First-principles data

formula	space group	case	theory	density of states within about 0.4 eV of the Fermi level [states/eV per atom]
YZnIn2	P4/mmm	substitutional Sc on the Y site, substitution level 1/8	HSE	0.298